DFT results

Compound & Space group & Case & lab value & Method & Remark & Result \\
\hline
CuMgInTe$_3$ & Cm & - & - & r2SCAN+rVV10 & - & first-neighbor distance r(Cu–Te) 2.57 Å; first-neighbor distance r(In–Te) 2.77 Å; first-neighbor distance r(Mg–Te) 2.77 Å \\
lanthanum calcium borate & C2 & - & - & r2SCAN & - & per-axis rms displacement of Ca atoms from equilibrium at 298 K 0.081 Å; per-axis rms displacement of La atoms from equilibrium at 298 K 0.068 Å; per-axis rms displacement of B atoms from equilibrium at 298 K 0.071 Å; per-axis rms displacement of O atoms from equilibrium at 298 K 0.082 Å \\
chalcopyrite zinc silicon arsenide & - & - & - & r2SCAN & without LO-TO splitting & maximum zone-center phonon frequency (no LO-TO splitting) 396 cm-1 \\
Ba$_6$TeSe$_4$ & Cmcm & at 300 K & - & r2SCAN+rVV10 & - & median group speed of heat-carrying modes in the direction of poorest heat conduction 0.86 km s⁻¹; median heat-carrier lifetime in the least thermally conductive direction 15 ps \\
BaSi$_7$N$_{10}$ & Pc & holes & - & HSE06+SOC & - & thermopower S with 1e+18 carriers/cm³ at 900 K 764 μV/K; thermopower S with 1e+19 carriers/cm³ at 900 K 566 μV/K; thermopower S with 1e+20 carriers/cm³ at 900 K 368 μV/K; thermopower S with 1e+21 carriers/cm³ at 900 K 170 μV/K \\
Ba$_3$InB$_9$O$_{18}$ & P6$_3$/m & - & - & r2SCAN & - & E$_{hull}$ 4 meV/atom; cohesive energy of the solid 6.48 eV per atom; crystallographic density D$_x$ 4.12 g/cm³ \\
K$_2$NaInAs$_2$ & Ibam & - & K2NaInAs2 (orthorhombic): density = 3.461 g/cm³ (calculated from X-ray cell) & r2SCAN+rVV10 & - & E$_{hull}$ 9 meV/atom; cohesive energy of the solid 2.61 eV per atom; crystallographic density D$_x$ 3.53 g/cm³ \\
Zn$_4$SeS$_3$ & P$\bar{4}$3m & - & - & HSE06 & - & ε$_∞$ 5.36; refractive index 2.32; birefringence δ 0.000; sub-bandgap reflectance 0.157; electronic polarizability α$_e$ 23.0 Å³ per formula unit \\
La$_6$Sb$_4$O$_{12}$Te$_3$ & Fd$\bar{3}$m & at 600 K & - & r2SCAN & - & cubic anharmonic force as a percentage of the harmonic force at classical thermal displacements 22; % of heat-carrying phonon scattering from 4ph processes 8; percentage of lattice thermal conductivity from wave-like tunnelling 28 \\
zirconium pentatelluride & Cmcm & at 600 K & - & r2SCAN+rVV10 & - & median group speed of heat-carrying modes in the direction of poorest heat conduction 1.4 km s⁻¹; median heat-carrier lifetime in the least thermally conductive direction 29 ps \\
Ba$_2$FeAs$_2$O$_6$ & C2/m & - & - & r2SCAN+U & - & vibrational Helmholtz energy A$_{vib}$ at 50 K 52 meV/atom; vibrational Helmholtz energy A$_{vib}$ at 100 K 49 meV/atom; vibrational Helmholtz energy A$_{vib}$ at 200 K 33 meV/atom; vibrational Helmholtz energy A$_{vib}$ at 298 K 9 meV/atom; vibrational Helmholtz energy A$_{vib}$ at 600 K -103 meV/atom; vibrational Helmholtz energy A$_{vib}$ at 1000 K -308 meV/atom \\
half-Heusler TaCoSn & - & electrons & - & r2SCAN+SOC & The undoped crystal's own electrons and holes change the coefficient by 10 μV/K or more up to 10¹⁸ per cm³ at 900 K, and the second set's often at heavier doping and lower temperature too. Those values hang on the gap, and on giving electrons and holes the same relaxation time. HSE06 gives these bands a gap of 1.44 eV & maximum PF/τ at 300 K 14 ×10¹⁰ W/(m K² s); maximum PF/τ at 600 K 40 ×10¹⁰ W/(m K² s); maximum PF/τ at 900 K 70 ×10¹⁰ W/(m K² s) \\
SrMn(BO$_3$)$_2$ & R$\bar{3}$ & - & - & r2SCAN+U & - & E$_{hull}$ 18 meV/atom; crystallographic density D$_x$ 3.97 g/cm³ \\
gold monosulfide & C2/m & at 600 K & - & r2SCAN+rVV10 & - & median velocity of phonons carrying heat along the best-conducting direction 1.9 km s⁻¹; median heat-carrier lifetime in the most thermally conductive direction 11 ps \\
MgHgSe2 & Cm & - & - & r2SCAN+rVV10 and r2SCAN & signs depend on the cell's orientation & piezoelectric coefficient e11 -0.27 C/m²; piezoelectric coefficient e12 0.18 C/m²; piezoelectric coefficient e13 0.18 C/m²; piezoelectric coefficient e15 -0.14 C/m²; piezoelectric coefficient e24 0.26 C/m²; piezoelectric coefficient e26 0.14 C/m² \\
CrTiMoO$_6$ & P4$_2$nm & - & - & r2SCAN+U and HSE06 & - & ε$_∞$ 6.59; lattice contribution to the static dielectric constant 47.9; refractive index 2.57; birefringence δ 0.129; sub-bandgap reflectance 0.193; electronic polarizability α$_e$ 14.7 Å³ per formula unit \\